DFT results

Calculations on Au5NiBi (P4/mmm) with PET-OMat-S (machine-learned potential) yield an E$_f$ of 0.07 eV/atom.
With MACE-MPA-0 (machine-learned potential), we obtain for CaLaAg$_2$Pb$_2$ (#164) an E$_f$ of -0.44 eV/atom.
With r²SCAN, we obtain for Cu$_2$FeGeSe$_4$ (#31) (remark: not the ground state) an E$_f$ of -0.32 eV/atom.
With GGA-PBEsol, we obtain for TaMoN$_2$ (#51) an E$_f$ of -0.82 eV/atom.
Calculations on Sc$_3$AlSe$_3$S$_3$ (#146) with MS0 (remark: doubtful: it includes the strain energy of another functional's geometry) yield an E$_f$ of -1.68 eV/atom.
Calculations on PtPdSb$_4$ (#74) with GGA-PBEsol yield an E$_f$ of -0.30 eV/atom.
With HSE06, we obtain for MnRu$_4$Sn$_3$ (#139) an E$_f$ of -0.30 eV/atom.
Calculations on Ti$_2$FeIr$_2$CuGa$_2$ (#23) with optPBE-vdW (remark: doubtful: it includes the strain energy of another functional's geometry) yield an E$_f$ of -0.54 eV/atom.
With HSE06, we obtain for Tl$_3$Na$_6$SbAs$_2$O$_{12}$ (#23) an E$_f$ of -1.49 eV/atom.
Calculations on Sc$_3$Pd$_2$In$_4$ (#174) with GGA-PBEsol yield an E$_f$ of -0.69 eV/atom.
Calculations on C$_{14}$H$_{14}$Cl$_2$N$_2$OHg (#2) with LDA (remark: doubtful: it includes the strain energy of another functional's geometry) yield an E$_f$ of -0.23 eV/atom.
Calculations on Ag$_3$BiSe$_4$ (#121) with r2SCAN+D3(BJ) yield an E$_f$ of -0.07 eV/atom.
Calculations on Ni$_2$AgSn (#38) with HSE06 (remark: doubtful: it includes the strain energy of another functional's geometry) yield an E$_f$ of 0.01 eV/atom.
Calculations on Ba$_5$Sb$_2$OTe (#123) with GGA-PBEsol yield an E$_f$ of -1.59 eV/atom.
Calculations on spinel CuRh$_2$S$_4$ with r²SCAN yield an E$_f$ of -0.58 eV/atom.
With OFR2, we obtain for CPb$_3$ (#59) (remark: doubtful: it includes the strain energy of another functional's geometry) an E$_f$ of 0.77 eV/atom.